Simulation summary

r²SCAN gives Mg3V2O8 [R-3m] a cV(298 K) of 0.763 J/(g K).

r²SCAN gives NaHgPO4 [Cmcm] a cV(298 K) of 0.396 J/(g K).

r²SCAN predicts that Dy3CuGeS7 [P63] has a cV(298 K) of 0.320 J/(g K).

r²SCAN predicts that ScRhF6 [R-3] has a cV(298 K) of 0.620 J/(g K).